Simulation summary

According to DFT-r2SCAN, Hf3IrC2 [Cmcm] has a magnetic moment of 0.0 Bohr magnetons per atom.